Task: estimate the MACE-MPA-0 (machine-learned potential) result for GdTlSe₂ in R-3m.
Answer: elastic constant C44 21.14 GPa, Poisson's ratio (Hill average) 0.246, longitudinal speed of sound in a polycrystal 2.966 km/s, transverse speed of sound in a polycrystal 1.722 km/s and elastic Debye temperature 182.6 K

Task: estimate the optB88-vdW result for NbPt₃ in Pm-3m.
Answer: elastic constant C44 85.79 GPa, Poisson's ratio (Hill average) 0.359, longitudinal speed of sound in a polycrystal 4.506 km/s, transverse speed of sound in a polycrystal 2.112 km/s and elastic Debye temperature 280.6 K

Task: estimate the MACE-MPA-0 (machine-learned potential) result for FeIr₄Zn₂Sn in P4/mmm (remark: doubtful: it relaxed to a cell whose proportions differ from the given one's by over 8%).
Answer: elastic constant C44 110.5 GPa, Poisson's ratio (Hill average) 0.389, longitudinal speed of sound in a polycrystal 4.343 km/s, transverse speed of sound in a polycrystal 1.849 km/s and elastic Debye temperature 253.8 K

Q: What does PET-OMat-S (machine-learned potential) give for TiS in P-6m2?
A: The elastic constant C44 is 145.1 GPa, the Poisson's ratio (Hill average) is 0.198, the longitudinal speed of sound in a polycrystal is 7.890 km/s, the transverse speed of sound in a polycrystal is 4.840 km/s and the elastic Debye temperature is 646.1 K.

Q: What does PET-OMat-S (machine-learned potential) give for ordered Mg₀.₂₅Zn₀.₇₅Se in P-4m2 (same cell size and shape as CdZn₃Se₄)?
A: The elastic constant C44 is 31.22 GPa, the Poisson's ratio (Hill average) is 0.281, the longitudinal speed of sound in a polycrystal is 4.210 km/s, the transverse speed of sound in a polycrystal is 2.324 km/s and the elastic Debye temperature is 263.4 K.

Task: estimate the MACE-MPA-0 (machine-learned potential) result for Al6SbAs5 in R3.
Answer: elastic constant C44 28.16 GPa, Poisson's ratio (Hill average) 0.309, Vickers hardness (empirical estimate) 4.999 GPa, longitudinal speed of sound in a polycrystal 5.654 km/s, transverse speed of sound in a polycrystal 2.974 km/s and elastic Debye temperature 341.6 K

Q: What does PET-OMat-S (machine-learned potential) give for Hf₂TaCo₉ in R-3m?
A: The elastic constant C44 is 75.54 GPa, the Poisson's ratio (Hill average) is 0.303, the longitudinal speed of sound in a polycrystal is 4.966 km/s, the transverse speed of sound in a polycrystal is 2.639 km/s and the elastic Debye temperature is 376.6 K.

Q: What does MACE-MPA-0 (machine-learned potential) give for CrNi₂Ga in P4/mmm?
A: The elastic constant C44 is 91.17 GPa, the Poisson's ratio (Hill average) is 0.329, the longitudinal speed of sound in a polycrystal is 5.284 km/s, the transverse speed of sound in a polycrystal is 2.665 km/s and the elastic Debye temperature is 384.3 K.

Q: What does PET-OMat-S (machine-learned potential) give for Nb3MnFe2 in P4/mmm?
A: The elastic constant C44 is 56.82 GPa, the Poisson's ratio (Hill average) is 0.358, the longitudinal speed of sound in a polycrystal is 5.625 km/s, the transverse speed of sound in a polycrystal is 2.645 km/s and the elastic Debye temperature is 363.4 K.

Task: estimate the r2SCAN meta-GGA result for double perovskite Ba₂CdOsO₆.
Answer: elastic constant C44 51.40 GPa, largest spin moment on one atom 1.402 μB, Poisson's ratio (Hill average) 0.324, longitudinal speed of sound in a polycrystal 5.173 km/s, transverse speed of sound in a polycrystal 2.640 km/s and elastic Debye temperature 360.6 K

Q: What does PET-OMat-S (machine-learned potential) give for AgCo₃Al₄ in P4/mmm?
A: The elastic constant C44 is 81.15 GPa, the Poisson's ratio (Hill average) is 0.277, the longitudinal speed of sound in a polycrystal is 6.082 km/s, the transverse speed of sound in a polycrystal is 3.380 km/s and the elastic Debye temperature is 478.6 K.

Task: estimate the WC result for NbCd₃ in Pm-3m.
Answer: elastic constant C44 72.25 GPa, Poisson's ratio (Hill average) 0.289, longitudinal speed of sound in a polycrystal 4.439 km/s, transverse speed of sound in a polycrystal 2.418 km/s and elastic Debye temperature 300.9 K